First-principles data

Q: What does LDA give for ruthenium diselenide (space group #12)?
A: The near-Fermi-level density of states (DOS, window half-width ≈ 0.4 eV) is 0.417 states/eV per atom.

Task: estimate the HSE06 result for tantalum-site zirconium in Ta<sub>2</sub>MoMn (space group #123) (1-in-16 replacement).
Answer: near-Fermi-level density of states (DOS, window half-width ≈ 0.4 eV) 0.565 states/eV per atom